DFT results

Task: estimate the DFT-PBEsol result for a (001)-oriented surface of Ce1 Ru1 Sn1 in #12 (slab thickness = 14.4 Å) (remark: doubtful: the average over energy may be far from the value at the Fermi level itself, and can even change the other way).
Answer: average DOS within approximately ±0.2 eV of the Fermi level 1.184 states/eV per atom

Task: estimate the DFT-r2SCAN result for a (110)-oriented surface of Ba1 La3 in #123 (slab thickness = 10.5 Å).
Answer: average DOS within approximately ±0.2 eV of the Fermi level 1.694 states/eV per atom

Task: estimate the DFT-HSE06 result for the (10-10) surface of Ti6SnSb2 in P-62m (18.6 Å film).
Answer: average DOS within approximately ±0.2 eV of the Fermi level 0.464 states/eV per atom

Task: estimate the DFT-PBEsol result for Nd1 Ni2 P2 in #139.
Answer: average DOS within approximately ±0.2 eV of the Fermi level 1.266 states/eV per atom, spin polarisation near the Fermi level 70.68 % and largest single-site spin moment (m_max) 2.921 μB

Task: estimate the rev-vdW-DF2 result for a (110)-oriented surface of Au1 Ga2 Rh1 Sr1 in #129 (slab thickness = 6.5 Å).
Answer: average DOS within approximately ±0.2 eV of the Fermi level 0.544 states/eV per atom

Task: estimate the DFT-r2SCAN result for the (11-20) surface of CoNi3Cu2 in P3m1 (3.7 Å film).
Answer: average DOS within approximately ±0.2 eV of the Fermi level 0.753 states/eV per atom, spin polarisation near the Fermi level -59.81 % and largest single-site spin moment (m_max) 2.116 μB

Q: What does DFT-PBEsol give for a (110)-oriented surface of Ag1 Te2 Zn1 in #122 (slab thickness = 8.8 Å)?
A: The average DOS within approximately ±0.2 eV of the Fermi level is 0.630 states/eV per atom.

Task: estimate the HSE12+SOC result for a (001)-oriented film of Ag4 Au1 (roughly 10 Å in thickness, corresponding to a {100} face of the cubic parent).
Answer: average DOS within approximately ±0.2 eV of the Fermi level 0.215 states/eV per atom

Task: estimate the HLE17 result for a (0001) film of Pt2Au (about 14 Å thick ({111} on the underlying cubic axes)).
Answer: average DOS within approximately ±0.2 eV of the Fermi level 0.880 states/eV per atom

Q: What does DFT-HSE06 give for the (100) surface of RhCo8 in I4/mmm (14.9 Å film)?
A: The average DOS within approximately ±0.2 eV of the Fermi level is 0.307 states/eV per atom, the spin polarisation near the Fermi level is -32.48 % and the largest single-site spin moment (m_max) is 2.255 μB.

Q: What does DFT-HSE06 give for B2 Ta2 W1 in #127?
A: The average DOS within approximately ±0.2 eV of the Fermi level is 0.179 states/eV per atom.

Task: estimate the HSE12s result for a (001)-oriented surface of Cu3 Ni1 in #59 (slab thickness = 8.6 Å).
Answer: average DOS within approximately ±0.2 eV of the Fermi level 0.252 states/eV per atom

Task: estimate the DFT-r2SCAN result for Pt2 Rh1 Zn1 in #139.
Answer: average DOS within approximately ±0.2 eV of the Fermi level 0.649 states/eV per atom, average Fermi velocity 3.433 10⁵ m/s, spin polarisation near the Fermi level 27.95 % and largest single-site spin moment (m_max) 0.736 μB

Task: estimate the SG4 result for a (100)-oriented surface of Ca1 Cu1 Mg1 in #129 (slab thickness = 4.2 Å) (remark: doubtful).
Answer: average DOS within approximately ±0.2 eV of the Fermi level 0.543 states/eV per atom

Task: estimate the DFT-r2SCAN result for the (10-10) surface of Pt3Bi4Te2 in P31m (12.2 Å film).
Answer: average DOS within approximately ±0.2 eV of the Fermi level 0.458 states/eV per atom

Q: What does WC give for In1 Sc1 Zr4 in #65?
A: The average DOS within approximately ±0.2 eV of the Fermi level is 1.171 states/eV per atom.

Q: What does DFT-r2SCAN give for a (110)-oriented surface of In2 Pd8 Zn1 in #12 (slab thickness = 11.7 Å)?
A: The average DOS within approximately ±0.2 eV of the Fermi level is 0.394 states/eV per atom.

Q: What does DFT-r2SCAN give for the (001) surface of Fe4B3 in C2/c (7.4 Å film)?
A: The average DOS within approximately ±0.2 eV of the Fermi level is 0.509 states/eV per atom, the spin polarisation near the Fermi level is -16.02 % and the largest single-site spin moment (m_max) is 2.715 μB.

Task: estimate the DFT-PBEsol result for a (100)-oriented surface of C5 Hf4 Nb1 in #87 (slab thickness = 10.8 Å).
Answer: average DOS within approximately ±0.2 eV of the Fermi level 0.185 states/eV per atom

Q: What does DFT-HSE06 give for a (100)-oriented surface of Ce2 Pb1 Pd2 in #127 (slab thickness = 7.8 Å)?
A: The average DOS within approximately ±0.2 eV of the Fermi level is 1.010 states/eV per atom.

Task: estimate the BLYP result for a (110)-oriented surface of Ru3 Ti2 Y1 in #123 (slab thickness = 6.6 Å) (remark: doubtful).
Answer: average DOS within approximately ±0.2 eV of the Fermi level 1.050 states/eV per atom

Q: What does DFT-HSE06 give for a (110)-oriented film of Au1 Bi1 (around 10 angstroms thick, outermost gold swapped out for copper) (remark: doubtful)?
A: The average DOS within approximately ±0.2 eV of the Fermi level is 0.475 states/eV per atom.

Task: estimate the MS-PBEl result for the (100) surface of IrIn in C2/m (17.4 Å film) (remark: doubtful: the cells may differ in a second way, such as a distortion that only some of them made, so their differences needn't come from the stated change).
Answer: average DOS within approximately ±0.2 eV of the Fermi level 0.755 states/eV per atom

Task: estimate the WC result for the (11-20) surface of Mn2AuN in R-3m (7.2 Å film).
Answer: average DOS within approximately ±0.2 eV of the Fermi level 0.614 states/eV per atom, spin polarisation near the Fermi level -19.99 % and largest single-site spin moment (m_max) 3.155 μB

Task: estimate the DFT-r2SCAN result for Ag1 Se5 Sn4 in #87.
Answer: average DOS within approximately ±0.2 eV of the Fermi level 0.299 states/eV per atom

Q: What does DFT-r2SCAN give for a (110)-oriented surface of Ni1 O2 Sb1 in #20 (slab thickness = 8.8 Å)?
A: The average DOS within approximately ±0.2 eV of the Fermi level is 0.122 states/eV per atom, the spin polarisation near the Fermi level is -62.98 % and the largest single-site spin moment (m_max) is 1.019 μB.

Task: estimate the DFT-HSE06 result for Cu1 Se1 Y2 in #63.
Answer: average DOS within approximately ±0.2 eV of the Fermi level 0.458 states/eV per atom

Task: estimate the HSEsol+SOC result for the (010) surface of LaRhSi2 in P21/m (8.2 Å film).
Answer: average DOS within approximately ±0.2 eV of the Fermi level 0.407 states/eV per atom

Q: What does DFT-r2SCAN give for a (100)-oriented surface of Ca1 In1 Mg1 in #129 (slab thickness = 13.3 Å) (remark: doubtful)?
A: The average DOS within approximately ±0.2 eV of the Fermi level is 0.482 states/eV per atom.

Task: estimate the DFT-HSE06 result for the (100) surface of PuRu2Si2 in I4/mmm (4.1 Å film).
Answer: average DOS within approximately ±0.2 eV of the Fermi level 0.446 states/eV per atom and spin polarisation near the Fermi level 10.34 %

Task: estimate the DFT-PBEsol result for a (010)-oriented surface of Hf1 Ni1 P1 in #62 (slab thickness = 7.3 Å).
Answer: average DOS within approximately ±0.2 eV of the Fermi level 0.826 states/eV per atom

Task: estimate the DFT-r2SCAN result for a (100)-oriented surface of Cu1 In1 Pt2 in #139 (slab thickness = 4.0 Å) (remark: doubtful).
Answer: average DOS within approximately ±0.2 eV of the Fermi level 0.447 states/eV per atom